Simulation summary

formula & space group & case & method & work function φ [eV] \\
\hline
Pt$_{2}$ZnGa$_{2}$ & - & (100)-cut slab, thickness ≈ 14 Å, indices referred to the ordered cell, In substituted for the outermost Ga & r2SCAN meta-GGA & 4.73 \\
Ba$_{2}$Pt$_{6}$GeAs & R$\bar{3}$m & (11$\bar{2}$0) facet, film 13.4 angstroms in thickness & DFT (PBEsol) & 4.33 \\
Pt$_{2}$Au$_{3}$ & R$\bar{3}$m & (10$\bar{1}$1) facet, film 9.8 angstroms in thickness & SG4 & 5.32 \\
BaGa$_{3}$Al & I4mm & (100) facet, film 9.1 angstroms in thickness & r2SCAN meta-GGA & 3.52 \\
Sr$_{3}$AgIn & - & (001)-cut slab, ~11 Å thick ({110} of the parent tetragonal lattice), outermost In replaced by Sn & r2SCAN meta-GGA & 2.96 \\
Co$_{3}$PtPd$_{2}$ & C2/m & (100) facet, film 5.5 angstroms in thickness & DFT (PBEsol) & 4.88 \\
Pd$_{2}$Te$_{3}$ & R$\bar{3}$ & (10$\bar{1}$0) facet, film 8.1 angstroms in thickness & DFT (PBEsol) & 4.74 \\
Hf$_{2}$GaN & R$\bar{3}$m & (11$\bar{2}$0) facet, film 9.5 angstroms in thickness & r2SCAN meta-GGA & 3.38 \\